Simulation summary

Li3Mn4Co5Ge4 in P-43m; DFT-PBE; ΔHf -0.2 eV atom⁻¹